Calculated properties

[SevenNet-l3i5 (machine-learned potential)] monoclinic BaAg2SiSe2Te2(1 0 0) (C2, monoclinic), 3.7 Å thick film: γ_surf = 0.15 J/m^2
[r2SCAN+rVV10] tetragonal Mn2Ga5(1 0 0) (P4/mbm, tetragonal), 4.3 Å thick film (remark: doubtful: it includes the strain energy of another functional's geometry): γ_surf = 1.34 J/m^2
[PBEsol] cubic CaIrP(0 0 1) (P213, cubic), 6.1 Å thick film: γ_surf = 1.47 J/m^2
[r²SCAN] GeSiO4 (Pc), (010) surface, 7.1 Å film: γ_surf = 1.67 J/m^2
[HSE06] wolframite-type MgMoO4(1 1 0) (P2/c, monoclinic), 10.9 Å thick film: γ_surf = 0.61 J/m^2
[PET-OMat-S (machine-learned potential)] orthorhombic Rh4Pd(0 0 1) (Immm, orthorhombic), 13.5 Å thick film: γ_surf = 2.29 J/m^2
[CHGNet 0.3.0+D3(BJ) (machine-learned potential)] trigonal InAl3PAs3(11-20) (P3m1, trigonal), 8.1 Å thick film: γ_surf = 0.55 J/m^2
[r²SCAN] BaNi3Ga2 (P-1), (100) surface, 8.2 Å film: γ_surf = 1.14 J/m^2
[r²SCAN] Co2Ni3Cu2 (I4mm), (100) surface, 6.1 Å film: γ_surf = 2.33 J/m^2
[r2SCAN+SOC] tetragonal HfZr3N4(1 1 0) (P4/mmm, tetragonal), 11.4 Å thick film (remark: doubtful: it includes the strain energy of another functional's geometry): γ_surf = 1.56 J/m^2
[r2SCAN+D3(BJ)] hexagonal Zr4ZnInC2(11-20) (P-6m2, hexagonal), 8.3 Å thick film: γ_surf = 2.11 J/m^2
[PBEsol] tetragonal HfTa2N(1 0 0) (P4/nmm, tetragonal), 8.1 Å thick film: γ_surf = 2.74 J/m^2
[vdW-DF2] orthorhombic Y2IrNiAl(1 0 0) (Imm2, orthorhombic), 4.1 Å thick film (remark: doubtful: it includes the strain energy of another functional's geometry): γ_surf = 1.05 J/m^2
[PET-OMat-S (machine-learned potential)] Sr3Ti2O6 (I4/mmm), (101) surface, 7.6 Å film: γ_surf = 0.71 J/m^2
[HSE06] monoclinic Li2CaI4(0 1 0) (C2/m, monoclinic), 11.4 Å thick film: γ_surf = 0.20 J/m^2
[LDA] monoclinic Ba4SrAu(0 1 0) (P21/m, monoclinic), 12.5 Å thick film (remark: doubtful: it includes the strain energy of another functional's geometry): γ_surf = 0.63 J/m^2
[HISS] orthorhombic Sc3GeTe2(0 1 0) (Fddd, orthorhombic), 8.5 Å thick film (remark: doubtful: it includes the strain energy of another functional's geometry): γ_surf = 0.59 J/m^2
[r2SCAN+rVV10] tetragonal NbNi4Al5(1 1 0) (P4/mmm, tetragonal), 8.1 Å thick film: γ_surf = 2.08 J/m^2
[HSE06] YHOSe (P21/m), (100) surface, 10.3 Å film: γ_surf = 0.47 J/m^2
[vdW-DF2] orthorhombic Ti2NbGe6(0 0 1) (C222, orthorhombic), 20.2 Å thick film (remark: doubtful: it includes the strain energy of another functional's geometry): γ_surf = 1.02 J/m^2
[PBEsol] trigonal Mg3IrCu2(10-10) (P-3m1, trigonal), 11.4 Å thick film: γ_surf = 1.57 J/m^2
[HSEsol] tetragonal TiTaCu(1 0 0) (P4/nmm, tetragonal), 6.4 Å thick film (remark: doubtful: it includes the strain energy of another functional's geometry): γ_surf = 2.50 J/m^2
[r2SCAN+rVV10] orthorhombic Co3Cu4(1 1 0) (Imm2, orthorhombic), 10.1 Å thick film (remark: doubtful: it includes the strain energy of another functional's geometry): γ_surf = 2.08 J/m^2
[HSE06] hexagonal BaPt(11-20) (P63/mmc, hexagonal), 10.0 Å thick film (remark: doubtful: it includes the strain energy of another functional's geometry): γ_surf = 0.61 J/m^2